formula; case; functional; remark; result
amorphous In-Ga-Zn-O (In:Ga:Zn = 2:3:1); "Zn atom (bonded to 4 O; 3.02 Å from the defect) at interstitial H (charge -1; as a hydroxyl; nearest metals Ga at 2.3 Å, In at 2.8 Å, In at 2.8 Å, In at 2.9 Å and Ga at 2.9 Å)"; LAK on r²SCAN geometries; "such values missed their lab check; a learned potential made the glass; metals trap two of the electrons, and in HSE06 such forms are almost never as stable as charge +1; includes a lasting rearrangement of the glass; the sign means little, as η is near 1"; ⁶⁷Zn C_Q 7.0 MHz
H-precovered Si0.25Ge0.75(001)-(2×1), reaction site excepted; reaction Cl* + H* → HCl(g) (recombinative desorption) at neighbouring atoms of two dimers in one row (Si-Cl and Si-H), slab model with a 2.51 nm² lateral cell; rev-vdW-DF2//r²SCAN+rVV10; "not checked against measurements; one random arrangement of the alloy"; "reaction energy including product desorption 3.09 eV; energy of reaction to the adsorbed products (desorption not included) 2.85 eV; desorption energy of the gaseous product 0.24 eV"